## O vacancy complexed with NH near the o-HfO₂(100)/a-SiO₂ heterointerface, 0.3 Å into the orthorhombic HfO2 from interface 1
r²SCAN results
remark: one site in one model; the passivant doesn't stay bonded at the defect; includes a wider rearrangement of the stack; its depth differs with its charge; not checked against measurements
binding energy (positive if bound) relative to a free NH radical (Fermi level at the VBM of orthorhombic HfO2): 3.63 eV